DFT results

r²SCAN+U predicts that Fe$_3$Cr$_2$Sb(PO$_4$)$_6$ in P1, triclinic has a shear modulus μ of 48.6 GPa, a Young's modulus E of 130 GPa, a Poisson's ratio (μ) of 0.34, a ρ$_{calc}$ of 3.59 g/cc, a bulk modulus under hydrostatic loading of 132 GPa and a universal anisotropy index (5G_V/G$_R$ + K$_V$/K$_R$ − 6) of 0.59.
r²SCAN predicts that YPt2GaSi in P4/nmm has an imaginary part of the interband dielectric function at 0.5 eV of 84, an imaginary part of the interband dielectric function at 0.75 eV of 48, an imaginary part of the interband dielectric function at 1 eV of 29, an imaginary part of the interband dielectric function at 1.25 eV of 18, an imaginary part of the interband dielectric function at 1.5 eV of 14 and an imaginary part of the interband dielectric function at 2 eV of 9.3.
r²SCAN gives Ca$_3$Pt$_2$Zn$_9$ in Immm, orthorhombic an imaginary part of the interband dielectric function at 0.5 eV of 97, an imaginary part of the interband dielectric function at 0.75 eV of 70, an imaginary part of the interband dielectric function at 1 eV of 41, an imaginary part of the interband dielectric function at 1.25 eV of 32, an imaginary part of the interband dielectric function at 1.5 eV of 22 and an imaginary part of the interband dielectric function at 2 eV of 13.
r²SCAN+rVV10 gives CaZnSb2 in Pnma an EFG V$_{zz}$ (Ca) of 0.47 ×10²¹ V/m², a Ca-site field-gradient asymmetry parameter of 0.38, a modulus of the calcium nuclear quadrupole coupling e²Qq/h of 0.460 MHz, a highest nuclear quadrupole resonance frequency of calcium of 0.097 MHz, an EFG V$_{zz}$ (Zn) of -1.29 ×10²¹ V/m² and a Zn-site field-gradient asymmetry parameter of 0.20.
r²SCAN predicts that BiSc$_4$Te$_2$Se in P2/m, monoclinic has an unscreened free-electron (Drude) plasma energy of 3.08 eV, a minimum principal-axis bare plasma energy ħω_p,min of 2.59 eV, a lowest plasmon frequency of 16.33 eV, a solar-weighted absorptance of an optically thick sample of 58 %, a T$_{vis}$ of a 10 nm film of 49 % and a hyperbolic bandwidth of 0.10 eV.
r²SCAN predicts that Cu$_2$Zn$_4$Al in Cmmm, orthorhombic has a Cu 3d partial density of states at the Fermi level per eV per Cu atom of 0.055, a Zn 3d partial density of states at the Fermi level per eV per Zn atom of 0.006 and an Al 3p partial density of states at the Fermi level per eV per Al atom of 0.24.
r²SCAN+rVV10 predicts that C$_5$H$_4$INO in P2$_1$/c, monoclinic has an occupation n_2p per C atom of 2.6, a barycentre of the filled part of the C 2p band referenced to the valence band edge E$_v$ of -4.97 eV, an occupation n_1s per H atom of 0.7, a barycentre of the filled part of the H 1s band referenced to the valence band edge E$_v$ of -6.94 eV, an occupation n_2p per O atom of 4.6 and a barycentre of the filled part of the O 2p band referenced to the valence band edge E$_v$ of -3.67 eV.
r²SCAN predicts that LaCu$_2$Si$_2$ in I4/mmm, tetragonal has a La 5d partial density of states at the Fermi level per eV per La atom of 0.38, a La 4f partial density of states at the Fermi level per eV per La atom of 0.078, a Cu 3d partial density of states at the Fermi level per eV per Cu atom of 0.097 and a Si 3p partial density of states at the Fermi level per eV per Si atom of 0.28.
r²SCAN predicts that Mg$_2$ZrRh$_4$Ge in P4/mmm, tetragonal has an EFG V$_{zz}$ (Ge) of -0.01 ×10²¹ V/m².
r²SCAN+rVV10 predicts that Ba$_2$GeTe$_2$F$_2$ in P$\bar{4}$m2, tetragonal has an occupation n_5s per Te atom of 1.8, a barycentre of the filled part of the Te 5s band referenced to the valence band edge E$_v$ of -10.70 eV, an occupation n_5p per Te atom of 4.8, a barycentre of the filled part of the Te 5p band referenced to the valence band edge E$_v$ of -2.04 eV, an occupation n_2p per F atom of 5.7 and a barycentre of the filled part of the F 2p band referenced to the valence band edge E$_v$ of -5.66 eV.
r²SCAN shifted to the HSE06 gap gives Ba9Nb2O(CN2)N8 in P-1 a direct absorption edge (α = 1 μm⁻¹) of 2.87 eV, a calculated offset of the absorption onset above the band gap of 0.12 eV, a direct absorption edge (α = 10 μm⁻¹) of 3.16 eV, an α at 589 nm (direct transitions only) of 0.00 per μm and a theoretical maximum power conversion efficiency of a 0.5 μm thick solar cell from direct absorption of 6.2 %.
r²SCAN shifted to the HSE06 gap gives Na2AcNpO6 in P21/c a n(589 nm) at 13° from c of 2.07, a real part of the refractive index at 589 nm with the electric field 22° off the a axis of 2.08 and a refractive index at 589 nm for light polarized along b of 2.09.
r²SCAN gives InCr3Se3 in P63/m a largest local spin moment inside an integration sphere of 3.26 μ_B.
r²SCAN gives Mg4NiPt2 in R-3m a V/N of 16.9 Å^3/atom.
r²SCAN+U predicts that RbSrCrF$_6$ in Imma, orthorhombic has an electron effective mass of 2.30 m_0.
r²SCAN gives Pd14PtAg in Amm2 an absolute local spin moment on Pt including SOC of 0.36 μ_B and a net spin magnetic moment including spin–orbit interaction of 5.15 μB per formula unit.
r²SCAN gives BaRu$_2$Ga$_2$B in P4/mmm, tetragonal a ħω_p of 3.72 eV, a √⟨v_F²⟩ of 4.52 ×10⁵ m/s, a ρ$_{0λ}$ product of 16.9 ×10⁻¹⁶ Ω m², a minimum plasma frequency of 3.66 eV, a largest principal value of ω$_p$ of 3.85 eV and a ρλ along the most favorable axis of 16.4 ×10⁻¹⁶ Ω m².
r²SCAN gives LiMgPdSn in F$\bar{4}$3m, cubic an absorption cross section per particle volume (C$_{abs}$/V) for a small sphere immersed in water, 400 to 700 nm of 17 μm²/μm³ and an absorption cross section per particle volume (C$_{abs}$/V) for a small sphere immersed in water, 700 to 1350 nm of 12 μm²/μm³.
r²SCAN predicts that CuMn2Se2S2 in F-43m has a second-order elastic constant C$_{11}$ of 104 GPa, a second-order elastic constant C$_{12}$ of 65.4 GPa and a second-order elastic constant C$_{44}$ of 38.2 GPa.
r²SCAN+rVV10 predicts that RbKSiTe$_3$ in P$\bar{1}$, triclinic has a mean Bader effective charge Q$_B$ of Rb of 0.80 e, a mean Bader effective charge Q$_B$ of K of 0.81 e, a mean Bader effective charge Q$_B$ of Si of 0.94 e and a mean Bader effective charge Q$_B$ of Te of -0.85 e.
r²SCAN gives Mg5RhCu4 in P4/mmm a second-order elastic constant C$_{11}$ of 116 GPa, a second-order elastic constant C$_{12}$ of 71.8 GPa, a second-order elastic constant C$_{13}$ of 67.9 GPa, a second-order elastic constant C$_{33}$ of 112 GPa, a second-order elastic constant C$_{44}$ of 68.1 GPa and a second-order elastic constant C$_{66}$ of 74.4 GPa.
r²SCAN+rVV10 gives Y$_5$ScSb$_6$ in C2/m, monoclinic a second-order elastic constant C$_{46}$ of 19.8 GPa.
r²SCAN predicts that CsSmP$_4$O$_{12}$ in P2$_1$/c, monoclinic has a mean Bader basin volume V$_{Bader}$ of Cs of 35.2 Å3, a mean Bader basin volume V$_{Bader}$ of Sm of 14.8 Å3, a mean Bader basin volume V$_{Bader}$ of P of 2.9 Å3 and a mean Bader basin volume V$_{Bader}$ of O of 15.7 Å3.
r²SCAN predicts that CdBeSe$_2$ in P$\bar{4}$m2, tetragonal has an EFG V$_{zz}$ (Cd) of -7.19 ×10²¹ V/m², a Cd-site field-gradient asymmetry parameter of 0.00, an EFG V$_{zz}$ (Be) of 0.149 ×10²¹ V/m², a Be-site field-gradient asymmetry parameter of 0.00, a modulus of the beryllium nuclear quadrupole coupling e²Qq/h of 0.190 MHz and a highest nuclear quadrupole resonance frequency of beryllium of 0.095 MHz.